Calculated properties

HISS run on c-In2O3, Sc replacing In (Sc_In), In site type: 6 × O at mean 2.19 Å, spin polarization 1 μB at q = +1 and 0 μB at q = 0 (remark: from an extrapolated curve; such values missed their lab check) finished: relaxation energy in charge state +1, from the equilibrium geometry of charge state 0 = 1.09 eV, mean number of phonons emitted (Huang–Rhys factor) on relaxing in charge state +1 from the charge 0 geometry = 34